We ran transition-state theory on HSE06-D3(BJ)//r²SCAN+rVV10 (no better than guessing on published processes) on the initial uptake of GeH4 with no inhibitor on H-Si(100) (2×1, singly terminated dimer atoms) relative to a-SiO2 at a surface OH coverage of 4.1 nm⁻² (precursor at 10 Pa) (remark: r2SCAN+rVV10 missed its lab check on sticking probabilities; first steps on ideal surfaces, not a film's selectivity; one patch of a glass that a learned potential made; the reference surface relaxed to a lower form; the slab has a lower form; this approach missed its lab check on selectivity) and found that its log10(uptake rate on H-terminated Si / uptake rate on SiO2) at 400 °C is -3.0, its log10(uptake rate on H-terminated Si / uptake rate on SiO2) at 500 °C is -2.4 and its log10(uptake rate on H-terminated Si / uptake rate on SiO2) at 600 °C is -2.0.